the reaction HF* → F* + H* on Mo(321) precovered with 10.8 F per nm², 1.11 nm² cell by optB88-vdW//rev-vdW-DF2 (remark: the same calculation in rev-vdW-DF2 missed its lab check on clean surfaces' barriers; the barrier may be too high, as the path starts above the reactants' lowest state; it binds differently on the clean surface) => change in transition-state energy from the clean surface, with both energies relative to the gas 0.86 eV
RuO2* → RuO* + O* on Ru(0001) already carrying 5.9 × 10¹⁴ I adatoms/cm², 1.02 nm² cell by r²SCAN+rVV10//rev-vdW-DF2 (remark: this method puts whole depositions too far uphill) => ΔE of reaction with adsorbates at infinite separation -0.69 eV
clean C54-TiSi2(001), C atom (bonded to 3 H and C; 2.5 Å above the adsorbate-free surface's top heavy atom) of intact adsorbed acetone, coverage 0.64 per nm² by PBEsol ΔSCF on r²SCAN+rVV10 geometries (remark: its lab check passed, but had no case like this; the thin slab distorts; the surface is metastable, as it has a lower form) => Fermi-referenced C 1s XPS binding energy calibrated to a single measured peak 285.24 eV
amorphous InGaZnO4 (a-InGaZnO4), In atom (bonded to 6 O; 3.63 Å from the defect) at an O vacancy (charge 0; the missing O was bonded to 3 In and 1 Zn; nearest metals In at 1.3 Å, In at 2.1 Å, Zn at 2.2 Å, In at 2.9 Å and Ga at 3.0 Å) by LAK on r²SCAN geometries (remark: such values missed their lab check, which had only other elements; a learned potential made the glass) => C_Q(¹¹⁵In) 158 MHz
the reaction Ni(CH2CHCH2)(Cp)* → Ni(cyclo[CCHCHCHCH])(CH2CHCH2)* + H* on Al/Ni-terminated NiAl(110) precovered with 12.8 Al per nm², 0.94 nm² cell by optB88-vdW//rev-vdW-DF2 (remark: the same calculation in rev-vdW-DF2 missed its lab check on clean surfaces' barriers; the surface itself rearranges; an adsorbed state may be short-lived) => reverse reaction barrier with respect to separately adsorbed products 2.38 eV
the reaction SiCl3I* → SiCl3* + I* on Si-terminated IrSi(011) (axes b < a < c) by harmonic transition-state theory on optB88-vdW//rev-vdW-DF2 (remark: the same calculation in rev-vdW-DF2 missed its lab check on barriers) => log10 kf(200 °C) in s⁻¹ 9.6, log10 kf(300 °C) in s⁻¹ 10.1, log10 kf(400 °C) in s⁻¹ 10.5, 300 °C reverse rate constant per site at unit coverages, log10(k/s⁻¹) -4.2, log10 of the reactive uptake coefficient per gas-surface collision at T = 300 °C -0.8
gas-phase reaction NbEt5 → NbEt4 + Et by PBE0-D3(BJ) => Nb-C bond length to the leaving ligand in the reactant 2.191 angstrom, Σ(Wiberg-Mayer bond orders) to the leaving ligand 0.82, k_rel (relaxed force constant) of the bond undergoing dissociation 165 N/m, q_Bader(leaving ligand) in the reactant -0.44 e, electronic dissociation energy to frozen fragments 300 kJ/mol
CdI2-type TiTe2, r2SCAN structure by DFT-HSE06 (remark: without dispersion, so weakly bound layers or chains may lie too far apart; the lattice has imaginary phonons at 295 K in one or more functionals) => ballistic conductance per unit area across the (0001) plane 0.0506 ×10¹⁵ S/m², ballistic conductance per unit area across the (10-10) plane 0.182 ×10¹⁵ S/m², ballistic conductance per unit area across the (11-20) plane 0.185 ×10¹⁵ S/m², ballistic conductance per unit area across the (10-11) plane 0.168 ×10¹⁵ S/m²
Ge in Fd-3m, cubic, 90° Shockley partial, Burgers vector 1/6⟨112⟩, line along ⟨110⟩, glide plane (111), core structure: glide set, with the single-period reconstruction, dipole array with cores 20 Å apart by DFT-r2SCAN (remark: this method missed its lab check) => dislocation core energy difference from the r2SCAN lowest-energy core reconstruction 0.047 eV/Å
Si dangling bond (Ge, O, Si back bonds) near the interface in HfO2/SiO2/Si0.5Ge0.5(001) strained to match Si, 0.7 Å into the Si0.5Ge0.5 from interface 1, the upper (001) face of Si0.5Ge0.5 against SiO2, total charge 0, reaction: Si• + H2O → Si-OH + H by r²SCAN+rVV10 (remark: one path at one site in one model; the released atom ends up bonded, not free; not checked against measurements) => EIS − E(DB⁰) − E(H2O, gas) -1.85 eV, transition-state energy relative to the isolated neutral dangling bond and gas-phase H2O 0.08 eV
the gas-phase dissociative electron attachment e⁻ + CHCl2Br → CCl2Br + H⁻ by B2GP-PLYP-D3(BJ)//ωB97X-D3(BJ) (remark: not checked against measurements) => thermochemical threshold Eth(0 K) 3.35 eV
clean Cu(111), reaction Hf(NMe2)4 → C8H23HfN4* + H* (by C-H scission; Hf(NMe2)4 = tetrakis(dimethylamido)hafnium) at a full inhibitor layer of thiophene (bound by thiophene → C4H3S* + ½ H2; 4.7 per nm²), less one molecule per cell,, 1.48 nm² cell by r²SCAN+rVV10 (remark: not checked against measurements) => saddle-point energy relative to the isolated reactants 0.38 eV, activation barrier relative to the adsorbed state 1.24 eV
interstitial fluorine at the commensurate interface between Ru(0001) and silicon-terminated CoSi2(111), most stable interstitial site, one solute atom per 0.86 nm², matched at 7:13 surface cells, rotated by 5.2°, Ru strained by 2% and 2% by DFT-r2SCAN (remark: not checked against measurements; an idealized interface, with no sites tried inside the Ru) => ΔE_seg (bulk interstitial reference in CoSi2, negative = segregation favored) -1.16 eV
BAs in F-43m, coherent twin boundary on (111), a rotation twin by r²SCAN with an RPA correction (remark: not checked against measurements) => fault energy per unit area 19.9 mJ/m²
conversion of Al(CH3CH(CH2)CH3)2* and RhCl3* into Al(CH3CH(CH2)CH3)2Cl* and RhCl2* on aluminum/rhodium-terminated RhAl(110) by rev-vdW-DF2 (remark: this method missed its lab check) => E_act vs. separately adsorbed reactants 0.67 eV
GaP in F-43m, cubic, Cd on Ga's site at the intrinsic stacking fault on (111), charge -1 by PBEsol on rescaled r²SCAN geometries (VASP) (remark: not checked against measurements; uncertain by about 0.005 eV from the potential step across the fault) => dopant segregation energy at the site closest to the fault plane, taken from the side of the polar fault with the lower dopant energy, negative values meaning segregation is favored -0.031 eV
electron-induced heterolytic cleavage MoH2Cl3 → MoH2Cl2⁺ + Cl⁻ with isomerization of the cation in the gas phase by CCSD(T)//ωB97X-D3(BJ) (remark: not checked against measurements; a ground state's spin is unsure) => thermochemical threshold Eth(0 K) 8.53 eV
wurtzite AlN(0001) film sandwiched between Si-terminated NiSi2(111) electrodes under short-circuit conditions, 8 cation planes thick, fluorite-type NiSi2 strained to fit the film, abrupt single-domain model, at the interface that the polarization points toward by r²SCAN+rVV10 (remark: not checked against measurements; the electrode is strained by up to 5.8%; an electrode reconstructed) => areal density of Al(film)–Ni(electrode) contacts 3.0 per nm², closest Al(film)···Ni(electrode) contact 2.47 angstrom, ⟨d⟩ of Al(film)–Ni(electrode) contacts 2.47 angstrom, areal density of Al(film)–Si(electrode) contacts 9.0 per nm², closest Al(film)···Si(electrode) contact 2.52 angstrom, ⟨d⟩ of Al(film)–Si(electrode) contacts 2.52 angstrom
amorphous In-Zn-O with In:Zn = 1:2, 24 In atoms, defect-free, quenched sample 1 by DFT-r2SCAN (remark: not checked against measurements; a learned potential made the glass) => initial-state In 1s core-level shift (CLS) from the mean binding energy of all In sites, averaged over the 13 with 5 O nearest neighbours 0.05 eV, initial-state In 1s core-level shift (CLS) from the mean binding energy of all In sites, averaged over the 11 with 6 O nearest neighbours -0.06 eV
Er-substituted polar orthorhombic ZrO2 with Er on 6.25% of cation sites and 1.56% of the O sites vacant to compensate it, stress-free, one quasi-random Zr30Er2O63 cell, lowest unconstrained path found for polarization reversal in 32 formula units by r²SCAN+rVV10 (remark: not checked against measurements) => ferroelectric switching barrier 27.1 meV per formula unit
adatom of titanium on the D022-ordered Al3Ti(001) surface terminated by aluminum, ideal cut, lowest-energy termination by RPBE (remark: not checked against measurements; its lowest form is Ti on Al's site plus Al adatom; uses lower magnetic states in which it wasn't relaxed) => effective formation energy at 300 °C relative to the stoichiometric bulk crystal 1.54 eV
gaseous Mo(CO)5(NMe3) by ωB97M-V//PBE0-D3(BJ) => ground-state 2S+1 1
aq. reaction producing SiF(GeH3)3 + GeH4 from HF + Si(GeH3)4, undissociated molecules at 1 mol/L in pure water, no explicit solvent by DLPNO-CCSD(T)/CBS//B3LYP-D4 plus ωB97M-V/SMD solvation (remark: checked against only a few measurements; the continuum hydrates HF too weakly) => Gibbs free energy of reaction at 25 °C -64.9 kJ/mol
a-InGaZnO (In:Ga:Zn = 1:1:2), Ga atom (neighbours O at 1.82, 1.83, 1.84 and 1.85 Å; nearest metal Ga at 2.99 Å; 3.81 Å from the defect) at interstitial H (charge +1; as a hydroxyl; nearest metals Zn at 2.3 Å, Zn at 2.6 Å, Zn at 2.6 Å, In at 2.7 Å and In at 2.8 Å) by HSE06 on r²SCAN geometries (remark: such values missed their lab check; a learned potential made the glass) => C_Q (e²qQ/h) of ⁷¹Ga 7.2 MHz, electric-field-gradient (EFG) asymmetry η 0.72
OH-terminated amorphous HfO2 (6.7 OH nm⁻²), F atom (bonded to Xe, and to Hf of the surface) of intact adsorbed XeF2, coverage 0.84 per nm² by PBEsol ΔSCF on r²SCAN+rVV10 geometries (remark: its lab check passed, but had no case like this; one small patch, and a learned potential made the glass; at best metastable, as a reacted form is lower; less sure, as electrons probably drifted into a level that the hole pulls down) => F 1s binding energy (referenced to the vacuum level of the adsorbate-free surface, calibrated to one measured line) 690.16 eV
surface of dried amorphous SiO2, with exposed Si atoms under strain and 1.4 free OH per square nanometre, Si atom (bonded to O and 3 C) of intact adsorbed SiMe3(OMe), coverage 0.69 per nm² by r²SCAN+rVV10 (remark: one small patch, and a learned potential made the glass; the surface is metastable, as it has a lower form) => d(Si–O) 1.75 angstrom, distance from Si to its nearest bonded C neighbour 1.85 angstrom, max. Si-C bond distance 1.86 angstrom, height z (z = 0 at the top heavy atom of the adsorbate-free surface) 1.1 angstrom
proton dissociation step [Ru(H2O)6]^3+ <=> [Ru(OH)(H2O)5]^2+ + H^+ in water by ωB97M-V/C-PCM//B3LYP-D4 with no outer waters and a literature proton hydration energy (remark: the same calculation in ωB97M-V/SMD missed its lab check) => −log₁₀ Ka (T = 25 °C) -14.8
HgIn in R-3m, r2SCAN structure by DFT-HSE06 => ballistic conductance per unit area across the (0001) plane 0.985 ×10¹⁵ S/m², ballistic conductance per unit area across the (10-10) plane 0.899 ×10¹⁵ S/m², ballistic conductance per unit area across the (11-20) plane 0.878 ×10¹⁵ S/m², ballistic conductance per unit area across the (10-11) plane 0.908 ×10¹⁵ S/m²
periodic stack of TiO2 and HfO2 (110) layers sharing one rutile lattice, 2 and 2 cation planes in turn, stress-free, space group P-1, the ideal rutile cell's axes a ≤ b, single domain at 0 K and fixed strain by DFT-PBEsol (remark: the same calculation in r2SCAN+rVV10 missed its lab check; undoped rutile TiO2 comes out much too soft) => smallest principal component of the static permittivity tensor 23.6, median eigenvalue of the static permittivity tensor εs 44.3, highest principal value of the static permittivity tensor 86.1
gas-phase negative ion formation via e⁻ + SiH(NSi2H6) → Si(NSi2H6) + H⁻ by B2GP-PLYP-D3(BJ)//ωB97X-D3(BJ) (remark: not checked against measurements) => thermochemical threshold Eth(0 K) 2.60 eV
Si(110) with H termination away from the reaction site, reaction Ge2H6(g) → Ge2H5* + H* (dissociative adsorption) at two bonded surface atoms (bare Si and bare Si), 1.25 nm² cell by transition-state theory on r²SCAN+rVV10 (remark: this method missed its lab check on barriers) => base-10 logarithm of the per-site rate (s⁻¹, per free site) of barrier crossing from the gas at 1 Torr and 400 °C 2.9, base-10 logarithm of the per-site rate (s⁻¹, per free site) of barrier crossing from the gas at 1 Torr and 600 °C 2.7, base-10 logarithm of the per-site rate (s⁻¹, per free site) of barrier crossing from the gas at 1 Torr and 800 °C 2.6, base-10 logarithm of the per-site rate (s⁻¹, per free site) of barrier crossing from the gas at 1 Torr and 1000 °C 2.6, base-10 logarithm of the rate constant (s⁻¹) at 400 °C, with the adsorbed state as the initial state 10.5, base-10 logarithm of the rate constant (s⁻¹) at 600 °C, with the adsorbed state as the initial state 11.0
bare α-Al2O3(0001), surface O atom (bonded to 5 Al; 2.2 Å below the adsorbate-free surface's top heavy atom) beside reacted ZnMe2 (split into CH3Zn (on O) and CH3 (on Al)), coverage 0.73 per nm² by r²SCAN on r²SCAN+rVV10 geometries (remark: other products may be lower) => ground-state Bader charge of O -1.70 e, atoms-in-molecules (AIM) charge on O with the core vacancy present and its charge counted -0.99 e